DFT results

MgCuO₂ (space group #67), -1.5% [010] uniaxial strain by HSE => volume 9.4 Å³ per atom
FeAu₅ (space group #65) by r²SCAN+rVV10 => volume 16.6 Å³ per atom
CdGaAsSe (space group #160) by PET-OMat-S (machine-learned potential) => volume 26.6 Å³ per atom
NbIrCuAl (space group #216) by GGA-PBEsol => volume 14.4 Å³ per atom